Calculations on CrTi2O5 (chromium titanium oxide) (#2) with Meep, on r2SCAN+U with the gap of HSE06 yield a wire-grid polarizer extinction ratio at 365 nm of 2.2 dB and a wire-grid polarizer transmittance at 365 nm of 91 %. With Meep, on r2SCAN, we obtain for Sc3AlO (scandium aluminum oxide) (#221) a wire-grid polarizer extinction ratio at 365 nm of 20.0 dB and a wire-grid polarizer transmittance at 365 nm of 63 %. Calculations on Co3Al2B2 (cobalt aluminum boride) (#65) with Meep, on r2SCAN yield a wire-grid polarizer extinction ratio at 365 nm of 21.9 dB and a wire-grid polarizer transmittance at 365 nm of 67 %. With Meep, on r2SCAN, we obtain for Ti2Ni2In intermetallic (#136) a wire-grid polarizer extinction ratio at 365 nm of 31.1 dB and a wire-grid polarizer transmittance at 365 nm of 66 %. Calculations on ordered In0.75Ga0.25Sb (#121) with Meep, on r2SCAN+rVV10 with the gap of HSE06 yield a wire-grid polarizer extinction ratio at 365 nm of 37.2 dB and a wire-grid polarizer transmittance at 365 nm of 60 %. With Meep, on r2SCAN with the gap of HSE06, we obtain for Cu2Mn3O8 (C2/m) a wire-grid polarizer extinction ratio at 365 nm of 6.2 dB and a wire-grid polarizer transmittance at 365 nm of 86 %. With Meep, on r2SCAN+rVV10 with the gap of HSE06, we obtain for Ba2Mn2OP2 (#194) a wire-grid polarizer extinction ratio at 365 nm of 23.5 dB and a wire-grid polarizer transmittance at 365 nm of 68 %. Calculations on Co2Ir intermetallic (#63) with Meep, on r2SCAN yield a wire-grid polarizer extinction ratio at 365 nm of 32.8 dB and a wire-grid polarizer transmittance at 365 nm of 70 %. With Meep, on r2SCAN, we obtain for Sc4NiAu3 intermetallic (#123) a wire-grid polarizer extinction ratio at 365 nm of 21.9 dB and a wire-grid polarizer transmittance at 365 nm of 67 %. Calculations on BaTaS3 (P63/mmc) with Meep, on r2SCAN yield a wire-grid polarizer extinction ratio at 365 nm of 13.6 dB and a wire-grid polarizer transmittance at 365 nm of 70 %. With Meep, on r2SCAN+rVV10, we obtain for Ca2Pt2Zn intermetallic (#71) a wire-grid polarizer extinction ratio at 365 nm of 20.8 dB and a wire-grid polarizer transmittance at 365 nm of 64 %. Calculations on Rh3HgPbS2 (rhodium mercury lead sulfide) (#166) with Meep, on r2SCAN yield a wire-grid polarizer extinction ratio at 365 nm of 24.8 dB and a wire-grid polarizer transmittance at 365 nm of 66 %.